DFT results

crystal & space group & functional & result \\
\hline
sodium cerium neptunium sulfide (Na$_{4}$Ce$_{3}$NpS$_{8}$) & R$\bar{3}$m, No. 166 & DFT-r2SCAN & modulus of the Ce atomic spin moment with SO coupling 1.00 Bohr magnetons; modulus of the Np atomic spin moment with SO coupling 3.48 Bohr magnetons; spin contribution to the total magnetic moment with SOC 6.84 μB per formula unit \\
Cu6AuAl2 & P-1 & DFT-r2SCAN & plasma energy 7.50 eV; rms electron group velocity at E$_{F}$ 10.0 ×10⁵ m/s; resistivity–mean free path product (ρλ) 9.08 ×10⁻¹⁶ Ω m²; lowest plasma frequency ω$_{p}$ 7.26 eV; maximum plasma frequency 7.74 eV; resistivity × MFP along the best axis 8.66 ×10⁻¹⁶ Ω m² \\
As$_{2}$Te$_{2}$Se & R$\bar{3}$m, No. 166 & r²SCAN+rVV10 shifted to the HSE06 gap & calculated blueshift of the absorption onset from the bandgap 0.21 eV; direct absorption edge (α = 10 μm⁻¹) 1.25 eV; direct absorption coefficient at 589 nm 79 per μm; ideal PCE at 0.5 μm absorber thickness (direct transitions only) 23.4 % \\
Ca$_{2}$Ni$_{3}$ intermetallic & Immm, No. 71 & DFT-r2SCAN & reflectance trough wavelength 410 nm; reflectance R(λ$_{dip}$) 45 % \\
YAuAl2 & Cmcm & DFT-r2SCAN & D(E$_{F}$) with spin-orbit interaction 0.26 per eV per atom \\
Hf$_{3}$Ti$_{2}$Al$_{3}$ intermetallic & P6$_{3}$/mcm, No. 193 & DFT-r2SCAN & plasma energy 2.14 eV; rms electron group velocity at E$_{F}$ 1.94 ×10⁵ m/s; resistivity–mean free path product (ρλ) 21.9 ×10⁻¹⁶ Ω m²; lowest plasma frequency ω$_{p}$ 2.04 eV; maximum plasma frequency 2.31 eV; resistivity × MFP along the best axis 18.2 ×10⁻¹⁶ Ω m² \\
W$_{2}$Mo$_{9}$ intermetallic & C2/m, No. 12 & DFT-r2SCAN & Bader volume averaged over W sites 16.7 Å3; Bader volume averaged over Mo sites 15.5 Å3 \\
CuIBr5 & P-1 & r²SCAN+rVV10 & formation energy -0.1 eV atom⁻¹ \\
Mg$_{6}$Pd$_{10}$Cu intermetallic & P$\bar{3}$1m, No. 162 & DFT-r2SCAN & modulus of the copper nuclear quadrupole coupling e²Qq/h 1.49 MHz; highest ν$_{NQR}$(Cu) 0.747 MHz \\
CaRh4In3 & P4/mmm & DFT-r2SCAN & interband ε$_{2}$ at 0.5 eV 31; interband ε$_{2}$ at 0.75 eV 25; interband ε$_{2}$ at 1 eV 29; interband ε$_{2}$ at 1.25 eV 26; interband ε$_{2}$ at 1.5 eV 26; interband ε$_{2}$ at 2 eV 19 \\
SrPd11Si & C2/m & DFT-r2SCAN & interband ε$_{2}$ at 0.5 eV 94; interband ε$_{2}$ at 0.75 eV 58; interband ε$_{2}$ at 1 eV 39; interband ε$_{2}$ at 1.25 eV 31; interband ε$_{2}$ at 1.5 eV 25; interband ε$_{2}$ at 2 eV 19 \\
C$_{8}$H$_{4}$ClN$_{2}$OTl & P2$_{1}$/c, No. 14 & r²SCAN+rVV10 & ∂E$_{g}$/∂p -18.1 meV/GPa; calculated derivative of the band gap with respect to ln V 0.25 eV; calculated volume deformation potential of the minimum direct band gap 0.27 eV; bulk modulus −V(∂P/∂V) 13.6 GPa \\